Calculations on the SiO2 model cluster Si(OSiH3)(OH)2-OSiH3 at the first transition state of its silicon–oxygen bond cleavage by H3PO4 in aqueous medium (3 further explicit waters, etchant at 1 mol/L, associative path; at this point: Si-O forms and H transfer) with ωB97M-V/SMD//B3LYP-D4 yield a Si-O Wiberg bond order (bond to the leaving group) of 0.71, an intrinsic atomic orbital charge on the central Si of 1.91 e, an intrinsic atomic orbital charge on the leaving O of -1.01 e and a Si-O Wiberg bond order (forming bond) of 0.21.